First-principles data

According to r2SCAN+rVV10, a nanosheet of Li4OI2 (I4/mmm) (1-layer) has an electron affinity (EA) of 1.12 eV.

According to PET-MAD-S 1.6 (machine-learned potential), GaAl3Sb3As (Pm) has a longitudinal wave velocity of the polycrystalline aggregate of 4.644 km s⁻¹, a transverse sound velocity v_t of the polycrystalline aggregate of 2.623 km s⁻¹ and a θ_D from the mean sound velocity of 287.2 K.

At the PET-MAD-S 1.6 (machine-learned potential) level, Ta substituting for Sc (TaSc) in Sc-Hf compound ScHf5 (P-62m) (1 of 6 replaced) shows an energy of substitution of 0.61 eV.

Experiment gives GaSe (phase not stated) a formation enthalpy of -161.2 kJ/mol, or -0.8354 eV/atom. According to rev-vdW-DF2, β-GaSe (P6_3/mmc) (remark: doubtful: it includes the strain energy of another functional's geometry) has an E_form of -0.56 eV/atom.